Task: estimate the r2SCAN+U+rVV10 result for hexagonal MoBr3 (space group P63/mcm) (at 600 K).
Answer: median group velocity vg of the heat carriers in the direction of maximum thermal conductivity 2.6 km s⁻¹ and median lifetime of phonons carrying heat along the best-conducting direction 3.0 ps

Q: What does r2SCAN+rVV10 and r2SCAN give for tetragonal Ba4SbAsO (space group I4mm)?
A: The average ħω_LO is 21 meV.

Q: What does r2SCAN with spin–orbit coupling give for conduction electrons in rhombohedral CdInSbS (space group R3m) (remark: The undoped crystal's own electrons and holes change the coefficient by 10 μV/K or more up to 10¹⁹ per cm³ at 300 K, up to 10¹⁹ at 600 K and up to 10²⁰ at 900 K, and the second set's often at heavier doping and lower temperature too. Those values, of which some even have their sign reversed, hang on the gap, and on giving electrons and holes the same relaxation time. r2SCAN usually makes a gap too narrow. HSE06 gives these bands a gap of 0.04 eV)?
A: The thermoelectric power (TEP) at 600 K with doping of 1e+18 per cubic centimetre is 10 μV/K, the thermoelectric power (TEP) at 600 K with doping of 1e+19 per cubic centimetre is -37 μV/K and the thermoelectric power (TEP) at 600 K with doping of 1e+20 per cubic centimetre is -65 μV/K.

Task: estimate the DFT-r2SCAN result for hexagonal NaLiCO3 (space group P-62m) (remark: signs depend on the cell's orientation).
Answer: second-harmonic generation coefficient d11 -0.49 pm/V

Task: estimate the HSE06 with spin–orbit coupling result for p-type conduction in monoclinic MgIn2Te2Se2 (space group C2).
Answer: thermoelectric power (TEP) at 900 K with doping of 1e+18 per cubic centimetre 660 μV/K, thermoelectric power (TEP) at 900 K with doping of 1e+19 per cubic centimetre 464 μV/K, thermoelectric power (TEP) at 900 K with doping of 1e+20 per cubic centimetre 277 μV/K and thermoelectric power (TEP) at 900 K with doping of 1e+21 per cubic centimetre 122 μV/K

Q: What does DFT-HSE06 give for orthorhombic In2O3 (space group Pnma)?
A: The electronic part of the relative permittivity (εel) is 4.96, the refractive index is 2.23, the refractive index anisotropy (Δn) is 0.030, the below-gap reflectance is 0.145 and the optical polarizability is 8.05 Å³ per formula unit.
When In2O3 (Ia-3) is measured, the electronic permittivity is 3.95 and the refractive index is 1.95 (at 1250 nm).

Task: estimate the DFT-r2SCAN result for orthorhombic ordered Sr0.5Ca0.5SnO3 (space group Pmn21).
Answer: max. phonon frequency 741 cm⁻¹, highest long-wavelength LO phonon frequency ωLO 741 cm⁻¹, phonon band center 324 cm⁻¹, Debye characteristic temperature from the first moment of the phonon spectrum 622 K, widest gap in the phonon density of states 50 cm⁻¹ and zero-point vibrational energy 60.3 meV atom⁻¹

Task: estimate the DFT-r2SCAN result for Ta2GaC MAX phase.
Answer: Tc assuming an effective Coulomb repulsion μ* of 0.10 1.3 K and Tc assuming an effective Coulomb repulsion μ* of 0.16 0.31 K

Task: estimate the HSE06 with spin–orbit coupling result for monoclinic Ag2CdGeTe2Se2 (space group C2).
Answer: Seebeck coefficient S of the undoped material at 600 K -391 μV/K and Seebeck coefficient S of the undoped material at 900 K -262 μV/K

Task: estimate the DFT-r2SCAN result for α-Sm2Mo3O12.
Answer: wavenumber ν̃ of the most intense IR line 692 cm⁻¹, IR intensity of the most intense mode 2991 km/mol, total infrared absorption intensity 15200 km/mol and highest polar LO phonon frequency 962 cm⁻¹

Task: estimate the HSE06 with spin–orbit coupling result for conduction electrons in rhombohedral CsGeBr3 (space group R3m).
Answer: largest ratio of power factor to scattering time at 300 K 10 ×10¹⁰ W/(m K² s), largest ratio of power factor to scattering time at 600 K 41 ×10¹⁰ W/(m K² s) and largest ratio of power factor to scattering time at 900 K 84 ×10¹⁰ W/(m K² s)

Task: estimate the DFT-r2SCAN result for orthorhombic PrBO3 (space group Pnma) (at 300 K).
Answer: upper cut-off frequency enclosing 50% of the integrated spectral thermal conductivity κ(ω) for 100 nm grains 80 cm⁻¹ and upper cut-off frequency enclosing 90% of the integrated spectral thermal conductivity κ(ω) for 100 nm grains 246 cm⁻¹

Task: estimate the HSE06 with spin–orbit coupling result for conduction electrons in rhombohedral ordered Cd0.2Zn0.8Se (space group R3m).
Answer: largest ratio of power factor to scattering time at 300 K 1.4 ×10¹⁰ W/(m K² s), largest ratio of power factor to scattering time at 600 K 3.9 ×10¹⁰ W/(m K² s) and largest ratio of power factor to scattering time at 900 K 7.0 ×10¹⁰ W/(m K² s)

Task: estimate the DFT-HSE06 result for the selenium 3d5/2 core state in orthorhombic Sm2SiO4Se (space group Pbcm).
Answer: electron binding energy with the valence band edge Ev taken as zero 52.02 eV

Q: What does r2SCAN+rVV10 and r2SCAN give for orthorhombic Ba2CdSe3 (space group Pnma)?
A: The Frohlich constant for electrons is 1.28, the polaronic binding energy of a conduction electron is 28 meV, the polaron mass for electrons is 0.33 mₑ, the Fröhlich α (holes) is 2.35, the hole-polaron binding energy Eb is 52 meV and the hole polaron effective mass is 1.5 mₑ.

Q: What does r2SCAN with spin–orbit coupling give for p-type conduction in monoclinic ordered RuAs1.5P0.5 (space group Pm) (remark: The undoped crystal's own electrons and holes change the coefficient by 10 μV/K or more up to 10¹⁸ per cm³ at 600 K and up to 10²⁰ at 900 K, and the second set's often at heavier doping and lower temperature too. Those values hang on the gap, and on giving electrons and holes the same relaxation time. r2SCAN usually makes a gap too narrow. HSE06 gives these bands a gap of 0.84 eV)?
A: The largest ratio of power factor to scattering time at 300 K is 18 ×10¹⁰ W/(m K² s), the largest ratio of power factor to scattering time at 600 K is 60 ×10¹⁰ W/(m K² s) and the largest ratio of power factor to scattering time at 900 K is 95 ×10¹⁰ W/(m K² s).